* ordered Ta$_{0.5}$Nb$_{0.5}$N (P-6m2): G0W0@r2SCAN lifetime of electrons at 2 eV by G0W0 23.9 fs, inelastic mean free path of electrons at 2 eV by G0W0 15.0 nm, inelastic mean free path of electrons at 5 eV by G0W0 1.5 nm, lifetime of holes at 2 eV by G0W0 14.6 fs, inelastic mean free path of holes at 2 eV by G0W0 7.1 nm
* Po$_3$Se$_4$ (R-3m): r2SCAN+rVV10 volume 28 Å³/atom
* half-Heusler TiPtGe, (111) facet: r2SCAN surface energy 1.8 J/m2
* CaSn$_4$Te$_5$ (P4/nmm): r2SCAN+rVV10 density 6.01 g/cm³, energy above competing phases 9 meV/atom, cohesive energy 3.46 eV/atom
* LuBr$_3$ (R-3c): HSE06 calculated least direct gap 5.27 eV
* Tm$_2$ZnO$_2$Cl$_4$ (P-3m1): r2SCAN+D4 (remark: 4f moments left out) magnetic moment 0.0 μB/atom
* ZnGaAlSiAs4 (I-4), gap: own, wavelength: 589, thickness: 500: r2SCAN with independent particles and HSEsol's gap, where absorption reaches 1 per μm (remark: 0.42 eV above the gap) photon energy at which absorption reaches 1 per μm 2.22 eV
* Mn$_3$GaO$_6$ (Ia-3): r2SCAN bulk modulus 194 GPa
* Cu$_3$Nb$_2$O$_8$ (P-1): r2SCAN+U magnetic moment 0.0 μB/atom
* PdGe$_2$O$_6$ (P4$_2$/mnm), temperature: 300, grain: 20: r2SCAN lattice thermal conductivity in its best direction at 300 K by the Boltzmann equation in r2SCAN 51.73 W/(m K), mean lattice thermal conductivity with one isotope of each element at 300 K by the Boltzmann equation in r2SCAN 41.82 W/(m K), share of the heat-carrying phonons' scattering that is by four-phonon collisions at 300 K by the Boltzmann equation in r2SCAN 4.6 %, free path beyond which half of the heat is carried at 300 K by the Boltzmann equation in r2SCAN 78.8 nm, lattice thermal conductivity along a at 300 K by the Boltzmann equation in r2SCAN 33.03 W/(m K), lattice thermal conductivity along b at 300 K by the Boltzmann equation in r2SCAN 33.03 W/(m K)
* NbS2 (C2/m): r2SCAN+rVV10 spin polarisation of the current, negative for the minority spin 0.00 %, root-mean-square Fermi velocity 3.67 10⁵ m/s, lowest plasma frequency of any direction 1.32 eV, resistivity times mean free path 23.2 10⁻¹⁶ Ω m², resistivity times mean free path, along the best axis 11.8 10⁻¹⁶ Ω m², resistivity times mean free path, along the worst axis 91.1 10⁻¹⁶ Ω m²
* Zn(NO2)F3 (P63/m): the Bethe-Salpeter equation for an X-ray absorption spectrum (on r2SCAN's bands) cross-section at the first peak of the N K edge by the Bethe-Salpeter equation 15.39 Mb